LaInOSe2 in Aem2; DFT (PBEsol); formation enthalpy: -1.8 eV atom⁻¹
AlNaSe₂ in I4/mcm, #140; r²SCAN+SOC; formation enthalpy: -1.2 eV atom⁻¹
In₃AuAs₂Te₂ in P-4m2, #115; DFT (PBEsol); formation enthalpy: -0.2 eV atom⁻¹
Sc3Pt2Ga in P4/mmm; DFT (LDA); formation enthalpy: -1.1 eV atom⁻¹
LuScO2 in R-3m; MS-B86bl; formation enthalpy: -2.8 eV atom⁻¹
MgCdS2 in P1; DFT (r2SCAN); formation enthalpy: -1.2 eV atom⁻¹
SnZrS₂Se₂ in Cm, #8; r²SCAN+D3(BJ); formation enthalpy: -1.1 eV atom⁻¹
GaPd₂Pt in P4/mmm, #123; DFT (PBEsol); formation enthalpy: -0.5 eV atom⁻¹
AlIn₂NAs₂ in P3m1, #156; hybrid DFT (HSE06); formation enthalpy: -0.2 eV atom⁻¹
Al₂In₂N₃As in Cm, #8; DFT (LDA) (remark: doubtful: it includes the strain energy of another functional's geometry); formation enthalpy: -0.5 eV atom⁻¹
Zr2TiNbN4 in I4/mmm; mBEEF (remark: doubtful: it includes the strain energy of another functional's geometry); formation enthalpy: -1.6 eV atom⁻¹
CaCu₂GeTe₄ in I-42m, #121; r²SCAN+D3(BJ) (remark: doubtful: it includes the strain energy of another functional's geometry); formation enthalpy: -0.4 eV atom⁻¹
Al₃In₄P₂Sb₅ in R3m, #160; DFT (r2SCAN); formation enthalpy: -0.3 eV atom⁻¹
Ag₂P₂O₇ in C2/m, #12; hybrid DFT (HSE06); formation enthalpy: -1.4 eV atom⁻¹
MgCd2Hg2Se5 in Imm2; PET-OMAD-S (machine-learned potential); formation enthalpy: -0.5 eV atom⁻¹
InAuTi in P6₃/mmc, #194; DFT (r2SCAN); formation enthalpy: -0.3 eV atom⁻¹
Ca6Se3Te2S in C2/m; MS1; formation enthalpy: -2.0 eV atom⁻¹
ScAuS₂ in R-3m, #166; hybrid DFT (HSE06); formation enthalpy: -1.4 eV atom⁻¹
Na2YLiI5Br in P1; DFT (r2SCAN); formation enthalpy: -1.7 eV atom⁻¹
Cu₄P in I4/m, #87; PBEsol+D3(BJ) (remark: doubtful: it includes the strain energy of another functional's geometry); formation enthalpy: 0.0 eV atom⁻¹
Bi₃SbO₂Se₄ in Cm, #8; DFT (PBEsol); formation enthalpy: -0.6 eV atom⁻¹
CoNi₆Sb in P-6m2, #187; SevenNet-l3i5 (machine-learned potential); formation enthalpy: -0.1 eV atom⁻¹
MgCd2O3 in Cc; DFT (PBEsol); formation enthalpy: -1.5 eV atom⁻¹
CaCo₂SiGa in I4mm, #107; DFT (r2SCAN); formation enthalpy: -0.4 eV atom⁻¹